## InAlAsSb (R3m), neutral Al-on-Sb antisite, 28-atom cell
r2SCANh results
net spin moment of the cell: 0.000 μB
largest spin moment on one atom: 0.001 μB

## Si3GeSn2 (#119), (100) slab, H-capped slab of thickness 8.3 Å
GGA-PBEsol results
surface energy relative to the bulk and H2 molecules: 0.269 J/m²